HSE06 hybrid DFT predicts that a Si dangling bond (backed by two Si and one O) near the interface of SiO2 on Si(001) (1.2 Å into the Si from interface 1, total charge 0, reaction: Si-F + H2O → Si-OH + HF) (remark: one path at one site in one model; an end point may not be fully relaxed; not checked against measurements) has a forward barrier of 1.62 eV, a reverse barrier of 1.13 eV and a reaction energy (final less initial state) of 0.50 eV.
r²SCAN+rVV10 gives a regular Ga-O bond near the interface of SiO2 on the polar faces of GaN (0.0 Å into the GaN from interface 1, the Ga face, (0001), of GaN against SiO2, total charge 0, reaction: Ga-O + H2 → Ga-H + H-O) (remark: one path at one site in one model; an end point may not be fully relaxed; not checked against measurements) a forward barrier of 0.12 eV, a reverse barrier of 0.94 eV and a reaction energy (final less initial state) of -0.82 eV.
HSE06 hybrid DFT predicts that a near-interface As dangling bond with two As-Ga back bonds in Al2O3/As-terminated GaAs(001) (0.7 Å into the GaAs from interface 1, the upper As-terminated (001) face of GaAs against Al2O3, total charge 0, reaction: As-H → bare As + H on a nearby anion) (remark: one path at one site in one model; not checked against measurements) has a forward barrier of 1.47 eV.
RPBE gives an As DB with one Al, one Ga and one In back bond near the Al2O3/As-terminated In0.5Ga0.5As(001) interface (1.1 Å into the In0.5Ga0.5As from interface 1, the upper As-terminated (001) face of In0.5Ga0.5As against Al2O3, total charge 0, reaction: among the atoms of As-H + HF, a step that breaks As-H, Al-O and F-H and forms As-As, O-Al, O-Al, Al-O, Al-O and H-H) (remark: one path at one site in one model; a more direct path may be much lower; an end point may not be fully relaxed; may include a change elsewhere in the stack; no saddle lies above both ends; not checked against measurements) a forward barrier of 0.00 eV and a reverse barrier of 1.61 eV.
HSE06 hybrid DFT predicts that an interfacial O vacancy in La-doped HfO2/SiO2 on Si(001) (0.3 Å into the amorphous SiO2 from interface 3, the second interface of SiO2 with HfO2, total charge 0, reaction: the O vacancy + H2 → 2 H on its cations) (remark: one path at one site in one model; not checked against measurements) has a forward barrier of 0.16 eV, a reverse barrier of 1.34 eV and a reaction energy (final less initial state) of -1.17 eV.
RPBE predicts that an O-vacancy center near the interface of a nitrided SiO2 gate dielectric on polar-oriented 4H-SiC (0.6 Å into the amorphous SiO2 from interface 2, the C face, (000-1), of 4H-SiC against nitrided SiO2, total charge 0, reaction: Si-C + H2 → Si-H + H-C) (remark: one path at one site in one model; may include a change elsewhere in the stack; the reactants have a lower arrangement; not checked against measurements) has a forward barrier of 1.97 eV and a reaction energy (final less initial state) of -0.25 eV.
HISS gives HfO2/Si(001) interface with a nearby oxygen vacancy (1.1 Å into the amorphous HfO2 from interface 1, the upper (001) face of Si against HfO2, total charge +2, reaction: H in the O vacancy + H on a nearby anion → the vacancy + H2) (remark: one path at one site in one model; not checked against measurements) a forward barrier of 3.11 eV, a reverse barrier of 0.05 eV and a reaction energy (final less initial state) of 3.06 eV.
HISS predicts that a Si₂Ge≡Ge• centre near the SiO2/relaxed Si0.75Ge0.25(001) interface (1.4 Å into the Si0.75Ge0.25 from interface 1, total charge +1, reaction: Ge-H + H on an anion → bare Ge + H2) (remark: one path at one site in one model; the reactants have a lower arrangement; the same calculation in HSE06 missed its lab check) has a forward barrier of 0.22 eV and a reaction energy (final less initial state) of -0.15 eV.
HSE06 hybrid DFT gives an O vacancy near the interface of SiO2 on Si0.5Ge0.5(001) strained to Si (0.1 Å into the amorphous SiO2 from interface 1, total charge +1, reaction: among the atoms of Si-H-Si, a step that breaks Si-H and forms Si-Si and O-H) (remark: one path at one site in one model; a more direct path may be much lower; more than one step, with one saddle converged; not checked against measurements) a forward barrier of 1.86 eV and a reverse barrier of 1.12 eV.
r2SCAN meta-GGA predicts that V_O defect in the interface region of Al2O3 on GaN(0001) (1.1 Å into the amorphous Al2O3 from interface 2, the N face, (000-1), of GaN against Al2O3, total charge +2, reaction: among the atoms of H in the O vacancy + H on a nearby anion, a step that breaks N-H, Al-H, Al-O, Al-H and Al-O and forms N-Al, Al-H, Al-H and O-H) (remark: one path at one site in one model; a more direct path may be much lower; not checked against measurements) has a forward barrier of 1.19 eV and a reverse barrier of 1.34 eV.
r2SCAN meta-GGA predicts that an O vacancy near the interface of amorphous Al2O3 on amorphous InGa3Zn2O8 (2.3 Å into the amorphous InGa3Zn2O8 from interface 2, total charge 0, reaction: the O vacancy + H2 → 2 H on its cations) (remark: one path at one site in one model; only one step of a longer route, starting from an intermediate; not checked against measurements) has a forward barrier of 0.44 eV, a reverse barrier of 1.35 eV and a reaction energy (final less initial state) of -0.91 eV.
HISS predicts that an O vacancy near the interface of HfO2/SiO2 on Si0.75Ge0.25(001) strained to Si (0.3 Å into the Si0.75Ge0.25 from interface 1, the upper (001) face of Si0.75Ge0.25 against SiO2, total charge 0, reaction: Si-Si + NH3 → Si-NH2 + H-Si) (remark: one path at one site in one model; the molecule starts bonded to another atom; not checked against measurements) has a forward barrier of 4.03 eV and a reaction energy (final less initial state) of 2.48 eV.